Simulation summary

Pb2SeTe (110) surface in Pmn21, 12.6 Å film | LDA | ionization energy 4.82 eV
PtPdSi in Pnma, neutral palladium vacancy, 24-atom cell, from the pure elements | r2SCAN+SOC (remark: doubtful: it includes the strain energy of another functional's geometry) | formation energy 1.34 eV
AgBiF4 in I41md, (110) surface, 10.8 Å film | LDA (remark: doubtful: it includes the strain energy of another functional's geometry) | surface energy 0.41 J/m²
Ba2GaSnAs (010) surface in P21/m, 9.2 Å film | MS0 | ionization energy 3.16 eV
Ti6Al2O in Fm-3m, molybdenum substitutional on titanium, 1 in 24 | GGA-PBEsol (remark: doubtful) | substitution energy 0.66 eV
AuCuIn2Sn4 in P3m1, neutral tin-on-copper antisite, 32-atom cell | HSEsol | density of states within about 0.4 eV of the Fermi level 0.361 states/eV per atom
perovskite KNiF3 in Pm-3m, neutral Ni vacancy, 40-atom cell, from the pure elements | WC (remark: doubtful: it includes the strain energy of another functional's geometry) | formation energy 2.06 eV
NbSi7C8 in P-4m2, In substituting for Si (site 3 of 3), 1 in 14 | HSE | density of states within about 0.4 eV of the Fermi level 0.157 states/eV per atom
MgGeN2 (110) surface in I-42d, 5.0 Å film | GGA-PBEsol | ionization energy 5.15 eV
Ti4Ni4Ge3Si5 in Pm | r²SCAN | lattice constant a 5.803 Å | lattice constant b 2.997 Å | lattice constant c 13.18 Å
TaAlCo3Cu in R3m | r²SCAN (remark: doubtful) | energy of mixing from TaAlCo4 and TaAlCu4 in the F-43m structure -77.57 meV/atom
ZrTi3Ta6Si8 in P1 | r²SCAN | volume 15.8 Å³ per atom
Cd4ZnSe2Te3 in C2, Sb substituting for Te (site 3 of 3), 1 in 9 | HSE | computed gap between filled and empty levels 0.212 eV | net spin moment of the cell 1 μB | largest spin moment on one atom 0.238 μB
Zr4CN3 (110) surface in P4/mmm, 6.9 Å film | HSE | computed band gap 0.00 eV
Zr6InC in R-3, nitrogen substitutional on carbon, 1 in 4 | GGA-PBEsol | density of states within about 0.4 eV of the Fermi level 0.995 states/eV per atom
LiTa3O8 in P21/c | SevenNet-0+D3(BJ) (machine-learned potential) | bulk modulus 105 GPa
HfSSe in C2/m, sheet, 5 layers | r²SCAN | ionization energy 6.12 eV
Ti2AlSn in P4/mmm | r²SCAN | density of states within about 0.4 eV of the Fermi level 0.671 states/eV per atom
Zr2Pd2AlSb (110) surface in I-42d, 8.8 Å film | HSE | computed band gap 0.00 eV
CoNiInSb in P21 | GGA-PBEsol (remark: without LO-TO splitting) | highest zone-center phonon 228 cm⁻¹
MnCuGa (11-20) surface in P-6m2, 4.1 Å film | BEEF-vdW | density of states within about 0.2 eV of the Fermi level 0.822 states/eV per atom | spin polarisation near the Fermi level -49.76 % | largest spin moment on one atom 3.350 μB
MgCd2S3 (010) surface in Cmc21, 3.5 Å film | r2SCAN+rVV10+SOC (remark: doubtful: it includes the strain energy of another functional's geometry) | surface energy 0.48 J/m²
BaInTaO5, film, in (110) orientation,, about 11 Å thick (on the ordered crystal's own axes) | HSE | computed band gap 4.16 eV
InGaN2 in Amm2, neutral nitrogen vacancy (site 4 of 5), 32-atom cell, from the pure elements | GGA-PBEsol | formation energy 2.71 eV